{"compound": "gas-phase dissociative electron attachment e⁻ + CrO2Et2 → CrO2Et⁻ (rearranged) + C2H5", "method": "PBE0-D3(BJ)//ωB97X-D3(BJ)", "remark": "not checked against measurements; the double hybrid and the other functionals disagree", "thermodynamic threshold energy at 0 K [eV]": -0.62}
{"compound": "palladium silicide (Pd2Si)", "space_group": "P-62m", "system": "Sn diffusion via vacancies, substituting for Pd, as a complex with a vacant Pd site", "method": "RPBE on r2SCAN geometries", "remark": "not checked against measurements; the host rearranges differently round the pair and the lone vacancy", "impurity–vacancy binding energy (positive if attractive) [eV]": 0.30}
{"compound": "transition structure for formation of SnH4 and SiH3Cl via gas-phase ligand exchange of SnH3Cl with SiH4", "system": "singlet pathway", "method": "ωB97X-D3(BJ)", "Sn-Cl distance (breaking bond) [Å]": 2.73, "MBO of the breaking Sn–Cl bond": 0.40, "Si-H distance (breaking bond) [Å]": 1.63, "MBO of the breaking Si–H bond": 0.52, "Sn-H distance (forming bond) [Å]": 1.87, "Mayer bond order of the incipient Sn···H bond": 0.40}
{"compound": "gas-phase ligand exchange between SiHCl3 and SiF4 to form SiHCl2F and SiClF3", "method": "CCSD(T)//ωB97X-D3(BJ)", "remark": "not checked against measurements", "298 K reaction enthalpy [kJ mol⁻¹]": 7.3}
{"compound": "monoclinic zirconia", "space_group": "P2_1/c", "system": "pair made of a Sr atom occupying a Zr lattice site and a F atom occupying an O lattice site, defect charge -1, O site with CN = 3, host d(O–Zr) = 2.05–2.16 Å", "method": "r2SCAN", "Bader atomic charge at a single O site (distance to defect centre: 2.3 Å) [e]": -1.35, "mean QTAIM charge q(O) of 2 atoms 2.5 Å from the centre of the defect [e]": -1.29, "Bader atomic charge at a single Zr site (distance to defect centre: 2.8 Å) [e]": 2.66, "Bader atomic charge at a single O site (distance to defect centre: 2.8 Å) [e]": -1.36, "mean QTAIM charge q(O) of 2 atoms 3.1 Å from the centre of the defect [e]": -1.33, "Bader atomic charge at a single Zr site (distance to defect centre: 3.1 Å) [e]": 2.66}
{"compound": "amorphous Ga2O3", "system": "Ga atom (bonded to 5 O; 3.68 Å from the defect) at an O vacancy (charge +2; the missing O was bonded to 3 Ga; nearest metals Ga at 2.4 Å, Ga at 2.5 Å, Ga at 2.7 Å, Ga at 3.1 Å and Ga at 3.7 Å)", "method": "LAK on r2SCAN geometries", "remark": "such values missed their lab check; a learned potential made the glass; includes a lasting rearrangement of the glass", "⁷¹Ga quadrupolar coupling constant C_Q [MHz]": 7.6}
{"compound": "ordered AlSb0.125As0.875", "space_group": "F-43m", "system": "Pd atom occupying an Al lattice site, ordered alloy, 16e site, 3 As + 1 Sb neighbours at a mean 2.49 Å, pure elements as reservoirs", "method": "HSE06", "remark": "a hybrid suits this metal reservoir poorly; not checked against measurements", "defect formation energy at the valence band maximum (q = +1) [eV]": 1.76, "defect formation energy at the valence band maximum (q = -2) [eV]": 4.42}
{"compound": "ZrN(001)/Pca2_1-Hf0.5Zr0.5O2(001)/ZrN(001) capacitor under short-circuit boundary conditions", "system": "film thickness 8 cation planes, ordered cation arrangement, misfit strain taken up by rock-salt ZrN, sharp interfaces, no domain walls, P measured from cubic fluorite", "method": "r2SCAN+rVV10", "remark": "this method missed its lab check; includes any change in the interface's bonding", "Φn(P away from electrode) − Φn(P toward electrode) [eV]": 0.00, "λ_eff [Å]": 0.000}
{"compound": "GeO2 on Ge(110)", "system": "Ge atom (bonded to 3 Ge at 2.48 to 2.50 Å; 0.0 Å from the defect's centre; 0.5 Å into the Ge from the interface) at a Ge dangling bond (backed by three Ge) (charge -1; 0.5 Å into the Ge from the interface) in a stack", "method": "r2SCAN ΔSCF on HSE06 geometries", "remark": "atoms' shifts narrowly missed their lab check; one small model of the interface", "EB(Ge 2p, with defect) − EB(Ge 2p, same atom without defect) [eV]": -1.02}
{"compound": "tetragonal rutile tin dioxide", "system": "pair made of a Zn atom occupying a Sn lattice site and a Sb atom occupying a Sn lattice site, charge 0, spin 1/2, about Cs symmetry, nucleus: Sn with 6 O at 1.99 to 2.16 Å, 2.16 Å from the atom with the most spin", "method": "HSE06", "remark": "the isotropic part lacks core polarization", "smallest-magnitude principal value of the ¹¹⁹Sn hyperfine tensor [MHz]": 107, "A(¹¹⁹Sn) principal value (middle in magnitude) [MHz]": 112, "tin-119 hyperfine tensor eigenvalue with the largest absolute value [MHz]": 128}
{"compound": "bulk GeO2", "space_group": "P42/mnm", "system": "etch reaction GeO2(s) + 4 Hhfac(g) → Ge(hfac)4(g) + 2 H2O(g)", "method": "HSE06-D3(BJ)//r2SCAN+rVV10", "remark": "only r2SCAN+rVV10 has a lab check's verdict", "overall reaction energy, normalised to the number of atoms removed [eV]": 1.57}
{"compound": "single adatom of Rh at a step of type A (square microfacet) on Os(0001)", "method": "transition-state theory on r2SCAN+rVV10", "remark": "this method missed its lab check on barriers", "jump rate per path parallel to the step at its foot, 25 °C [s⁻¹]": 1.5e-07, "jump rate per path parallel to the step at its foot, 100 °C [s⁻¹]": 0.0013, "jump rate per path parallel to the step at its foot, 250 °C [s⁻¹]": 41, "jump rate per path parallel to the step at its foot, 400 °C [s⁻¹]": 13000}
{"compound": "hydroxylated hexagonal La2O3(0001), with 10.0 OH per nm²", "system": "surface O atom (bonded to 5 La; 3.3 Å below the adsorbate-free surface's top heavy atom) beside reacted HCOOH (split into CHO2 (on La) and H (on O)), coverage 0.83 per nm²", "method": "r2SCAN+rVV10", "remark": "one of several forms of this termination; the surface is metastable, as it has a lower form; other products may be lower", "length of the shortest oxygen–lanthanum bond [Å]": 2.49, "longest O-La bond distance [Å]": 2.85}
{"compound": "Pca2₁ HfO2 with Y on 6.25% and W on 3.12% of the cation sites", "system": "σ = 0, Hf29Y2WO64 SQS (one configuration), homogeneous P reversal through Pbcm, O anions traversing the metal planes", "method": "r2SCAN", "remark": "not checked against measurements", "transition-state energy for polarization switching, relative to the initial polar state [meV per formula unit]": 175.7, "energy of the switched state relative to the initial state, with the dopant sites unchanged [meV per formula unit]": 1.1, "half of the polarisation reversal 2P_s along the c-axis [μC cm⁻²]": 69.5}
{"compound": "α-alumina", "system": "Os atom occupying an Al lattice site, charge -2, spin 1/2, about C1 symmetry, nucleus: O with 3 Al at 1.75 to 1.86 Å and 1 Os at 2.28 Å, 2.28 Å from the atom with the most spin", "method": "HSE06", "remark": "this charge is never the stable one", "spin-up minus spin-down p occupation in the atom's PAW sphere [electrons]": 0.055}
{"compound": "bond cleavage in CH3OH* to yield CH2OH* and H* on Ru(0001) with an acetylacetonate adlayer of 2.5 ligands nm⁻²", "system": "1.59 nm² cell, acac: acetylacetonate", "method": "RPBE//rev-vdW-DF2", "remark": "the barrier may be too high, as the path starts above the reactants' lowest state; the reactant is unbound in this method, so this means little", "ETS − EIS, with the adsorbed reactant as initial state [eV]": 0.15}